Computed values

According to r²SCAN, Au3Sn2Sb2 [C2/m] has a heat of formation of -0.08 eV atom⁻¹.

According to optB88-vdW, NbPd2 [I4/mmm] (remark: doubtful: it includes the strain energy of another functional's geometry) has a heat of formation of -0.36 eV atom⁻¹.

According to LDA, WMoGe₂ [P6̄m2, #187] (remark: doubtful: it includes the strain energy of another functional's geometry) has a heat of formation of 0.02 eV atom⁻¹.

According to r²SCAN+SOC, Ca₂PdIn [P4/mmm, #123] has a heat of formation of -0.60 eV atom⁻¹.

At the optB88-vdW level, TiPdSi2 [P4/mmm] (remark: doubtful: it includes the strain energy of another functional's geometry) shows a heat of formation of -0.40 eV atom⁻¹.

At the vdW-DF3-opt2 level, La5RuSn2 [Pbam] (remark: doubtful: it includes the strain energy of another functional's geometry) shows a heat of formation of -0.61 eV atom⁻¹.

According to PBEsol, Zr₅MnSb₂ [I4/mcm, #140] has a heat of formation of -0.57 eV atom⁻¹.

At the SevenNet-0 (machine-learned potential) level, Mg₄Mn₃CdS₄Te₄ [Cm, #8] shows a heat of formation of -0.76 eV atom⁻¹.